First-principles data

Task: estimate the r2SCAN+rVV10 result for the (001) surface of rutile MoO2 (space group P42/mnm) (4.0 Å film).
Answer: density of states within about 0.2 eV of the Fermi energy 0.261 states/eV per atom

Task: estimate the DFT (PBE) result for the (001) facet of monoclinic molybdenum phosphide (MoP<sub>4</sub>) (space group #15) (10.8 Å film).
Answer: density of states within about 0.2 eV of the Fermi energy 0.300 states/eV per atom

Q: What does DFT (PBE) give for rock-salt ZrN (001) (9.2 Å film)?
A: The density of states within about 0.2 eV of the Fermi energy is 0.447 states/eV per atom.

Q: What does WC give for orthorhombic TiGeSi (010) (space group #43) (10.7 Å film)?
A: The density of states within about 0.2 eV of the Fermi energy is 0.647 states/eV per atom.